{"compound": "NaCuC2", "space_group": "P4/mmm", "system": "under uniaxial strain of -0.5% in the [100] direction", "method": "r2SCAN+D4", "remark": "doubtful", "static dielectric constant": 6.4}
{"compound": "InB4PSb2As2", "space_group": "P1", "method": "DFT (PBEsol)", "E_f [eV/atom]": 0.21}